Task: estimate the PET-OMAD-S (machine-learned potential) result for Zn2TaN3 (space group C2/m).
Answer: heat of formation -0.45 eV/atom